{"formula": "gas-phase dissociative ionization e⁻ + GaCl3(thf) → GaCl2(thf) + Cl⁺ + 2 e⁻", "case": "thf: tetrahydrofuran", "xc": "r2SCAN-D4//ωB97X-D3(BJ)", "remark": "not checked against measurements", "thermochemical reaction threshold ΔE(0 K) [eV]": 17.46}
{"formula": "electron-induced heterolysis AlCl(OSiH3) → AlCl⁺ + SiH3O⁻ in the gas phase", "xc": "r2SCAN-D4//ωB97X-D3(BJ)", "remark": "not checked against measurements", "thermochemical reaction threshold ΔE(0 K) [eV]": 9.72}
{"formula": "gas-phase ion-pair formation e⁻ + TaCl(OEt) → TaCl⁻ + OEt⁺ (rearranged) + e⁻", "xc": "CCSD(T)//ωB97X-D3(BJ)", "remark": "not checked against measurements; a ground state's spin is unsure", "thermochemical reaction threshold ΔE(0 K) [eV]": 10.64}
{"formula": "gas-phase dissociative electron attachment e⁻ + MoCl5(NHMe2) → MoCl5⁻ + HNMe2", "xc": "B2GP-PLYP-D3(BJ)//ωB97X-D3(BJ)", "remark": "not checked against measurements", "thermochemical reaction threshold ΔE(0 K) [eV]": -2.71}
{"formula": "gas-phase dissociative ionization e⁻ + Ru(MeCp) → Ru + MeCp⁺ + 2 e⁻", "xc": "ωB97M-V//ωB97X-D3(BJ)", "remark": "not checked against measurements; an atom's spin-orbit lowering may be too small; a ground state's spin is unsure", "thermochemical reaction threshold ΔE(0 K) [eV]": 11.26}
{"formula": "the gas-phase dissociative electron attachment e⁻ + MoCl5(NHtBu) → MoCl4(NHtBu)⁻ + Cl", "xc": "ωB97M-V//ωB97X-D3(BJ)", "remark": "not checked against measurements; far from the other functionals; the neutral has a lower form", "thermochemical reaction threshold ΔE(0 K) [eV]": -2.91}
{"formula": "reaction SeO2F2(g) + e⁻ → SeOF2⁺(g) + O(g) + 2e⁻", "xc": "PBE0-D3(BJ)//ωB97X-D3(BJ)", "remark": "not checked against measurements", "thermochemical reaction threshold ΔE(0 K) [eV]": 13.84}
{"formula": "gas-phase dissociative ionization e⁻ + Ru(cod)(CO) → Ru(cod) + CO⁺ + 2 e⁻", "case": "cod: 1,5-cyclooctadiene", "xc": "ωB97M-V//ωB97X-D3(BJ)", "remark": "not checked against measurements", "thermochemical reaction threshold ΔE(0 K) [eV]": 15.71}
{"formula": "loss of F⁻ from AsF2Br on gas-phase electron attachment to leave neutral AsFBr", "xc": "B2GP-PLYP-D3(BJ)//ωB97X-D3(BJ)", "remark": "not checked against measurements", "thermochemical reaction threshold ΔE(0 K) [eV]": 1.29}
{"formula": "gas-phase electron-impact dissociative ionization e + Sb(NH2)3 → Sb(NH2)2⁺ + NH2 + 2e", "xc": "r2SCAN-D4//ωB97X-D3(BJ)", "remark": "not checked against measurements", "thermochemical reaction threshold ΔE(0 K) [eV]": 9.18}
{"formula": "gas-phase dissociative ionization e⁻ + BH2(OMe) → BH(OMe)⁺ + H + 2 e⁻", "xc": "B2GP-PLYP-D3(BJ)//ωB97X-D3(BJ)", "remark": "not checked against measurements", "thermochemical reaction threshold ΔE(0 K) [eV]": 10.63}
{"formula": "the gas-phase dissociative electron attachment e⁻ + ZrOCl2 → ZrOCl⁻ + Cl", "xc": "CCSD(T)//ωB97X-D3(BJ)", "remark": "not checked against measurements", "thermochemical reaction threshold ΔE(0 K) [eV]": 3.35}
{"formula": "Al(CF3)⁻ formation through loss of neutral CF3 in DEA to gaseous Al(CF3)2", "xc": "CCSD(T)//ωB97X-D3(BJ)", "remark": "not checked against measurements", "thermochemical reaction threshold ΔE(0 K) [eV]": 0.88}
{"formula": "gas-phase dissociative ionization e⁻ + Ge(SiMe3)Cl3 → GeCl3⁺ + SiMe3 + 2 e⁻", "xc": "ωB97M-V//ωB97X-D3(BJ)", "remark": "not checked against measurements", "thermochemical reaction threshold ΔE(0 K) [eV]": 11.94}
{"formula": "loss of Br⁻ from GaHBr2 on gas-phase electron attachment to leave neutral GaHBr", "xc": "ωB97M-V//ωB97X-D3(BJ)", "remark": "not checked against measurements", "thermochemical reaction threshold ΔE(0 K) [eV]": 0.41}
{"formula": "the gas-phase dissociative ionization e⁻ + AlMe3(C2H4) → AlMe3⁺ + C2H4 + 2 e⁻", "xc": "B2GP-PLYP-D3(BJ)//ωB97X-D3(BJ)", "remark": "not checked against measurements", "thermochemical reaction threshold ΔE(0 K) [eV]": 9.12}
{"formula": "the gas-phase dissociative ionization e⁻ + CF3OO → CF3O + O⁺ + 2 e⁻", "case": "parent molecule: trifluoromethylperoxyl radical", "xc": "CCSD(T)//ωB97X-D3(BJ)", "remark": "not checked against measurements", "thermochemical reaction threshold ΔE(0 K) [eV]": 16.04}
{"formula": "the gas-phase dissociative ionization e⁻ + GeF3Cl → GeF3⁺ + Cl + 2 e⁻", "xc": "B2GP-PLYP-D3(BJ)//ωB97X-D3(BJ)", "remark": "not checked against measurements", "thermochemical reaction threshold ΔE(0 K) [eV]": 14.05}
{"formula": "gas-phase ion-pair formation e⁻ + BCl3(py) → BCl2(py)⁺ + Cl⁻ + e⁻", "case": "py: pyridine", "xc": "r2SCAN-D4//ωB97X-D3(BJ)", "remark": "not checked against measurements", "thermochemical reaction threshold ΔE(0 K) [eV]": 6.16}
{"formula": "electron-induced cleavage of a free SnCl3(OH) molecule into neutral SnCl3, the OH⁺ fragment ion and 2 outgoing electrons", "xc": "r2SCAN-D4//ωB97X-D3(BJ)", "remark": "not checked against measurements", "thermochemical reaction threshold ΔE(0 K) [eV]": 16.43}
{"formula": "gas-phase DEA reaction GeCl2I + e⁻ → GeClI⁻ + Cl", "xc": "ωB97M-V//ωB97X-D3(BJ)", "remark": "not checked against measurements", "thermochemical reaction threshold ΔE(0 K) [eV]": 0.38}
{"formula": "gas-phase dissociative ionization e⁻ + TaMeCl2 → TaMeCl⁺ + Cl + 2 e⁻", "xc": "ωB97M-V//ωB97X-D3(BJ)", "remark": "not checked against measurements; a ground state's spin is unsure", "thermochemical reaction threshold ΔE(0 K) [eV]": 12.12}
{"formula": "formation of the GeI⁺/Br⁻ ion pair in electron collisions with free GeBrI molecules", "xc": "CCSD(T)//ωB97X-D3(BJ)", "remark": "not checked against measurements", "thermochemical reaction threshold ΔE(0 K) [eV]": 7.21}
{"formula": "the gas-phase dissociative electron attachment e⁻ + CHF2CHF2 → CHF2CF2⁻ + H", "case": "parent molecule: 1,1,2,2-tetrafluoroethane", "xc": "ωB97M-V//ωB97X-D3(BJ)", "remark": "not checked against measurements", "thermochemical reaction threshold ΔE(0 K) [eV]": 2.72}